DFT results

[PBEsol on HSE06 geometries] c-In₂O₃, In-site vanadium, charge +1, spin 1/2, on the In site with 6 O at a mean 2.19 Å, about C2 symmetry, nucleus: In with 6 O at 2.11 to 2.38 Å, 3.39 Å from the atom with the most spin, mean of 2 alike: indium-115 quadrupole coupling constant eQV_zz/h = -105 MHz, integrated spin magnetization in the atom's Voronoi volume = 0.002 electrons